{"compound": "(110) tetragonal In2SbSe surface", "space_group": "P4/mmm", "system": "film 11.9 angstroms in thickness", "method": "HSE06", "remark": "doubtful: it includes the strain energy of another functional's geometry", "surface energy [J/m2]": 0.22}
{"compound": "tetragonal Sr2ScO3F", "space_group": "P4/nmm", "system": "neutral V(Sr) defect (22-fold site), simulation box of 28 atoms", "method": "DD-RSH-CAM", "calculated gap between filled and empty levels [eV]": 3.629, "net spin moment of the cell [μB]": 2, "largest spin moment on one atom [μB]": 0.885}
{"compound": "(100) tetragonal La2SbTe3 surface", "space_group": "P4/nmm", "system": "film 11.1 angstroms in thickness", "method": "PBEsol", "surface energy [J/m2]": 0.82}
{"compound": "(10-11) trigonal RhPd surface", "space_group": "P-3m1", "system": "film 9.1 angstroms in thickness", "method": "r2SCAN+SOC", "work function [eV]": 4.83}
{"compound": "(100) tetragonal MgLaPd2Al surface", "space_group": "P4/nmm", "system": "film 10.7 angstroms in thickness", "method": "SevenNet-0 (machine-learned potential)", "surface energy [J/m2]": 0.82}
{"compound": "(010) monoclinic YNb2O6 surface", "space_group": "C2/m", "system": "film 7.6 angstroms in thickness", "method": "PBEsol", "electron affinity [eV]": 3.45}
{"compound": "hexagonal NbC2", "space_group": "P6_3/mmc", "method": "HSE06", "volume [Å³/atom]": 9.0}
{"compound": "cubic TiCu5", "space_group": "F-43m", "method": "HSE06", "Poisson's ratio (Hill average)": 0.304, "longitudinal speed of sound in a polycrystal [km/s]": 5.262, "transverse speed of sound in a polycrystal [km/s]": 2.792, "elastic Debye temperature [K]": 396.6}
{"compound": "(101) tetragonal Co5BSi2 surface", "space_group": "I4/mcm", "system": "film 3.8 angstroms in thickness", "method": "PBEsol", "density of states within about 0.2 eV of the Fermi level [states/eV per atom]": 1.045, "spin polarisation near the Fermi level [%]": -47.80, "largest spin moment on one atom [μB]": 1.280}
{"compound": "modified-fluorite RuO2", "method": "PBEsol", "density of states within about 0.4 eV of the Fermi level [states/eV per atom]": 0.542}
{"compound": "orthorhombic Cu3VSe2Te2", "space_group": "Cmm2", "system": "neutral vanadium antisite on the Te site, simulation box of 32 atoms", "method": "r2SCAN50", "net spin moment of the cell [μB]": 5, "largest spin moment on one atom [μB]": 2.961}
{"compound": "orthorhombic K2HfH2F4", "space_group": "Amm2", "method": "r²SCAN", "mean distance from F to its nearest neighbour [Å]": 2.116}
{"compound": "(001) orthorhombic Ti2NbSn surface", "space_group": "Cmcm", "system": "film 9.4 angstroms in thickness", "method": "MACE-MPA-0 (machine-learned potential)", "surface energy [J/m2]": 1.61}
{"compound": "monoclinic NbSi3C4", "space_group": "Pm", "system": "P(C) defect (site 1 of 8), sublattice concentration 1/16", "method": "PET-OMat-S (machine-learned potential)", "substitution energy [eV]": 1.24}
{"compound": "(0001) rhombohedral Au3SnBi3 surface", "space_group": "R-3", "system": "film 11.3 angstroms in thickness", "method": "PBEsol", "mean distance to the nearest neighbour [Å]": 2.889, "distance between the film's outermost nuclei [Å]": 9.237, "shortest distance between two atoms [Å]": 2.860}
{"compound": "Pt4Ag", "space_group": "I4/m", "system": "(101) surface, 9.9 Å film", "method": "vdW-DF3-opt2", "remark": "doubtful: it includes the strain energy of another functional's geometry", "surface energy [J/m2]": 2.22}
{"compound": "RuCuAl4", "system": "(100) surface slab, ca. 12 Å thick, outermost aluminum exchanged for indium", "method": "HSE06", "work function [eV]": 4.04}
{"compound": "hexagonal Ti4AuZnC2", "space_group": "P-6m2", "system": "B(C) defect, sublattice concentration 1/8", "method": "r²SCAN", "lattice constant a [Å]": 3.064, "lattice constant c [Å]": 13.65, "mean distance from the doped site to its 6 nearest neighbours [Å]": 2.159, "change in volume per atom [%]": 0.823}
{"compound": "(100) tetragonal SrNbNO2 surface", "space_group": "I4cm", "system": "film 8.3 angstroms in thickness", "method": "vdW-DF2", "electron affinity [eV]": 3.03}
{"compound": "Li4Ba3Bi4", "space_group": "C2/m", "system": "neutral Li interstitial, 33-atom cell", "method": "r2SCAN+SOC", "density of states within about 0.4 eV of the Fermi level [states/eV per atom]": 0.125}
{"compound": "(010) monoclinic Ni3Si4 surface", "space_group": "C2/m", "system": "film 5.4 angstroms in thickness", "method": "AM05", "remark": "doubtful: it includes the strain energy of another functional's geometry", "surface energy [J/m2]": 2.08}
{"compound": "orthorhombic Cu2FeSiS4", "space_group": "Pmn2_1", "system": "Ge(Si) defect, sublattice concentration 1/4", "method": "HSE03", "calculated widest gap near the Fermi level [eV]": 1.729, "calculated gap between filled and empty levels [eV]": 1.729, "net spin moment of the cell [μB]": 16, "largest spin moment on one atom [μB]": 3.481}
{"compound": "ZrPd2Cu", "system": "(100) surface slab, film thickness ca. 8 Å, Miller indices {110} in the underlying tetragonal lattice, Ag substitution at the outermost Cu positions", "method": "HSE06", "calculated band gap [eV]": 0.00}
{"compound": "HfZr3N2", "space_group": "Cmmm", "system": "neutral H interstitial, 24-atom cell, from the pure elements", "method": "SevenNet-l3i5 (machine-learned potential)", "formation energy [eV]": -0.46}
{"compound": "trigonal Mo2CuAl9", "space_group": "P312", "system": "neutral C(i) defect, pure-element reservoirs, 36-atom supercell", "method": "MACE-MPA-0 (machine-learned potential)", "formation energy [eV]": 1.58}
{"compound": "monoclinic SrPd2Zn", "space_group": "C2/m", "system": "neutral Zn(Pd) defect, simulation box of 36 atoms", "method": "rev-vdW-DF2", "density of states within about 0.4 eV of the Fermi level [states/eV per atom]": 0.351}
{"compound": "KLi2F3", "space_group": "I4/mmm", "system": "(100) surface, 5.6 Å film", "method": "N12-SX", "calculated smallest direct gap [eV]": 7.515}
{"compound": "tetragonal Ca4FeO5", "space_group": "I4/m", "method": "MS-B86bl", "largest spin moment on one atom [μB]": 3.634}
{"compound": "MnCo2Ge", "space_group": "Fm-3m", "system": "Cd substituting for Mn, 25% Cd", "method": "PBEsol", "lattice constant a [Å]": 5.714, "mean distance from the doped site to its 8 nearest neighbours [Å]": 2.553, "change in volume per atom [%]": 3.244}
{"compound": "(010) orthorhombic Co5NiGa6 surface", "space_group": "Cmmm", "system": "film 12.0 angstroms in thickness", "method": "PBEsol", "surface energy [J/m2]": 1.55}
{"compound": "(110) tetragonal V2Pt3 surface", "space_group": "I4/mmm", "system": "film 5.7 angstroms in thickness", "method": "r2SCAN+SOC", "density of states within about 0.2 eV of the Fermi level [states/eV per atom]": 1.117}
{"compound": "trigonal ZrNb2Si2C5", "space_group": "P3m1", "system": "P(C) defect (next to 3 Nb and 1 Si), sublattice concentration 1/20", "method": "r2SCAN-L", "density of states within about 0.4 eV of the Fermi level [states/eV per atom]": 0.262}